DFT results

Crystal & Case & Method & Remark & Wave number (harmonic) [1/cm] & Fundamental frequency in the Morse oscillator model [1/cm] & ω_harm (D in place of H) [1/cm] \\
\hline
amorphous SiO₂ surface with 4.1 OH groups per nm² & band of the antisymmetric C-H stretch of CH3 bonded to N (the 3rd highest in wavenumber of 3 such; one mode per cell) at the reacting site before the step O-H* + (O)2Hf(NEtMe)2* → (O)3Hf(NEtMe)* + HNEtMe (earlier: Hf(NEtMe)4 binds at O-H and loses NEtMe as HNEtMe, then the grafted group loses NEtMe as HNEtMe to another O-H), 1.5 nm² cell & r²SCAN+rVV10 & such values missed their lab check in r2SCAN+rVV10; one small patch, and a learned potential made the glass & 2991 & 2854 & 2216 \\